Computed values

At the DFT (PBEsol) level, the band of the up-and-down vibration of H bonded to three Rh (one mode per cell) at the reacting site before the step Br* + H* → HBr (earlier: HBr dissociates at a bond to H) on bare Rh(111) (1.0 nm² cell) (remark: not checked against measurements) shows an IR band intensity per simulation cell (electric field along the surface normal) of 0.1 km/mol.
At the rev-vdW-DF2 level, the band of the torsion of OH bonded to Si (one mode per cell) at the reacting site after the step O-HfCl3* + iPrOH → O-HfCl2(OiPr)* + HCl (earlier: HfCl4 binds at O-H and loses Cl as HCl) on α-cristobalite SiO2(101) surface with 4.9 single silanol groups per nm² (computational cell 1.6 nm² in area) (remark: not checked against measurements; the product may have lower forms) shows an IR band intensity per simulation cell (electric field along the surface normal) of 3.0 km/mol.
At the r²SCAN+rVV10 level, the band of the Si-H stretch of SiH bonded to three Si (4 modes per cell) beside the reacting site before the step GeCl4(g) → GeCl3* + Cl* (at two bonded surface atoms (bare Si and bare Si)) on otherwise H-covered Si(110) (1.3 nm² cell) (remark: not checked against measurements) shows an IR band intensity per simulation cell (electric field along the surface normal) of 39 km/mol.
According to rev-vdW-DF2, the band of the bend of OH bonded to Ga and In (the lower in wavenumber of 2 such; one mode per cell) at the reacting site after the step O-H* + HfCl4 → O-HfCl3* + HCl on amorphous InGaZnO4 with 6.9 OH per nm² (1.2 nm² cell) (remark: not checked against measurements; one small patch, and a learned potential made the glass; the product may have lower forms) has an IR band intensity per simulation cell (electric field along the surface normal) of 0.0 km/mol.
According to DFT (PBEsol), the band of the skeletal bend at N bonded to two C and Hf (mixed with the skeletal bend at Hf bonded to N and six O; the lower in wavenumber of 2 such; one mode per cell) at the reacting site after the step SiMe2(NMe2)2 → SiMe2(NMe2)* + NMe2* on adsorbate-free (-111) face of monoclinic-phase HfO2 (computational cell 1.3 nm² in area) (remark: not checked against measurements; the product may have lower forms; less sure, as it couples to atoms that were held; rough, from few k-points) has an IR intensity per cell summed over both in-plane directions of 61 km/mol.
According to r²SCAN+rVV10, the band of the skeletal bend at CH bonded to two C (the 3rd highest in wavenumber of 4 such; one mode per cell) at the reacting site after the step O-H* + SiPh(OMe)3 → O-SiPh(OMe)2* + MeOH on hydroxylated (0001) surface of α-Al2O3 at a bridging OH coverage of 15.3 nm⁻² (computational cell 1.4 nm² in area) (remark: not checked against measurements; the product may have lower forms) has an IR band intensity per simulation cell (electric field along the surface normal) of 1.5 km/mol.
At the r²SCAN+rVV10 level, the band of the skeletal bend at N bonded to two C and two Mo (the higher in wavenumber of 2 such; one mode per cell) at the reacting site after the step NMe2* → MeN=CH2* + H* (earlier: NMe2 is adsorbed alone) on clean Mo(110) (computational cell 1.1 nm² in area) (remark: not checked against measurements; the product may have lower forms) shows an IR band intensity per simulation cell (electric field along the surface normal) of 0.0 km/mol.
At the DFT (PBEsol) level, the band of the rock of NH2 bonded to Si (the highest in wavenumber of 3 such; one mode per cell) at the reacting site before the step N-H* + N-Hf(NH2)3* → (N)2Hf(NH2)2* + NH3 (earlier: HfCl4 binds at N-H and loses Cl as HCl, then NH3 replaces the grafted group's Cl with NH2, releasing HCl (three times)) on (0001) face of beta-Si3N4 carrying 6.0 NH2 sites and 6.0 NH sites per nm² (computational cell 1.5 nm² in area) (remark: not checked against measurements; rough, from few k-points) shows an IR intensity per cell summed over both in-plane directions of 120 km/mol.
At the r²SCAN+rVV10 level, the band of the symmetric Ir-N stretch of N bonded to two C and two Ir (mixed with the motion of the slab's own bonds; one mode per cell) at the reacting site before the step NMe2* + H* → HNMe2 (earlier: HNMe2 dissociates at a bond to H) on bare Ir(111) (1.0 nm² cell) (remark: not checked against measurements) shows an IR band intensity per simulation cell (electric field along the surface normal) of 0.9 km/mol.
According to rev-vdW-DF2, the band of the symmetric Mo-O stretch of O bonded to Mo (one mode per cell) at the reacting site after the step O-H* + MoO2Cl2 → O-MoO2Cl* + HCl on AlN(10-10) passivated with one OH group on every outermost Al and one H atom on every outermost N (computational cell 0.9 nm² in area) (remark: not checked against measurements; the product may have lower forms) has an IR band intensity per simulation cell (electric field along the surface normal) of 0.0 km/mol.
According to rev-vdW-DF2, the band of the umbrella of CH3 bonded to C (one mode per cell) at the reacting site before the step Et* → CH2=CH2* + H* (earlier: Et is adsorbed alone) on clean Ru(0001) (computational cell 1.0 nm² in area) (remark: not checked against measurements) has an IR band intensity per simulation cell (electric field along the surface normal) of 0.0 km/mol.
At the DFT (PBEsol) level, the band of the bend of SiH bonded to three C (8 modes per cell) at the reacting site after the step Si-H* + Hf(NMe2)4 → Si-Hf(NMe2)3* + HNMe2 on 4H-SiC(0001) with one Si–H bond at every outermost Si atom (computational cell 1.0 nm² in area) (remark: not checked against measurements; the product may have lower forms; less sure, as it couples to atoms that were held; rough, from few k-points) shows an IR intensity per cell summed over both in-plane directions of 2800 km/mol.
At the rev-vdW-DF2 level, the band of the antisymmetric N-C stretch of CH3 bonded to N (one mode per cell) at the reacting site after the step Ge-H* + SiMe3(NMe2) → Ge-NMe2* + SiHMe3 on H–Ge(100)(2×1) with one Ge–H bond per dimer atom (computational cell 1.3 nm² in area) (remark: not checked against measurements; the product may have lower forms) shows an IR band intensity per simulation cell (electric field along the surface normal) of 2.7 km/mol.